Calculated properties

formula & symmetry & system & functional & remark & result \\
\hline
Cd1 Cs1 Dy1 Te3 & No. 63 & - & r2SCAN+rVV10 & - & r2SCAN-BTE phonon thermal conductivity at 300 K, maximised over all directions 1.59 W m⁻¹ K⁻¹ \\
Ba2 O3 Zn1 & No. 15 & - & r2SCAN & - & r2SCAN-BTE phonon thermal conductivity at 300 K, maximised over all directions 2.17 W m⁻¹ K⁻¹ \\
GaAlSb2 & P-4m2 & temperature: 300 & r2SCAN+rVV10 & - & r2SCAN-BTE phonon thermal conductivity at 300 K, maximised over all directions 43.42 W m⁻¹ K⁻¹; mean κ$_{lat}$ at 300 K with no phonon–isotope scattering (r2SCAN phonon BTE) 42.86 W m⁻¹ K⁻¹; r2SCAN BTE 4ph share of heat-carrying phonon scattering at T = 300 K 21.0 %; MFP below which phonons contribute 50% of κ$_{lat}$ at 300 K (r²SCAN, BTE) 1115.9 nm; lattice contribution to the thermal conductivity along a at 300 K (Boltzmann transport, r2SCAN functional) 43.42 W m⁻¹ K⁻¹; b-axis κ$_l$ at T = 300 K obtained by solving the BTE with the r²SCAN functional 43.42 W m⁻¹ K⁻¹ \\
In1 O1 Sc2 & No. 194 & temperature: 300 & r2SCAN & without scattering by electrons; metallic, and in good metals electrons carry most of the heat; the lattice part leaves out scattering by electrons, so may be too high & r2SCAN-BTE phonon thermal conductivity at 300 K, maximised over all directions 11.30 W m⁻¹ K⁻¹; mean κ$_{lat}$ at 300 K with no phonon–isotope scattering (r2SCAN phonon BTE) 9.98 W m⁻¹ K⁻¹; lattice contribution to the thermal conductivity along a at 300 K (Boltzmann transport, r2SCAN functional) 11.30 W m⁻¹ K⁻¹; b-axis κ$_l$ at T = 300 K obtained by solving the BTE with the r²SCAN functional 11.30 W m⁻¹ K⁻¹; c-axis phonon thermal conductivity κ$_{ph}$ at T = 300 K (Boltzmann transport equation, r²SCAN meta-GGA) 7.30 W m⁻¹ K⁻¹ \\